First-principles data

rev-vdW-DF2 run on Ge₂NF [Pmn2₁, orthorhombic] finished: crystal density = 5.039 g/cm^3, average nearest-neighbor distance = 2.058 Å, unit-cell parameter a = 3.180 Å, unit cell dimension b = 8.784 Å, unit-cell edge length c = 4.206 Å, ⟨d_NN⟩ (F site, 2-fold coordination) = 2.127 Å